Simulation summary

thermal ALD process for Ti$_{5}$Si$_{3}$ with Ti(CH$_{3}$)Cl$_{3}$ as the first precursor and SiH$_{3}$CH$_{3}$ as the second reactant on Si- and Ti-co-terminated Ti$_{5}$Si$_{3}$(0001), doses: 10 Pa for 2 s then 100 Pa for 10 s, with 5 s purges
functional: a mean-field microkinetic model on r²SCAN+rVV10//rev-vdW-DF2 (worse than guessing on published processes)
remark: this model missed its lab check; growth from the precursor alone may be false; the model has no sink for the precursor's carbon, so any that stays limits growth; saturation is unsure, as dense layers rebuild the surface; no growth of Ti5Si3, with solid TiC favoured; that may be false, as this functional puts deposition too far uphill
net GPC (Si, 100 °C): 0.00 atoms/nm²
net GPC (Ti, 100 °C): 0.00 atoms/nm²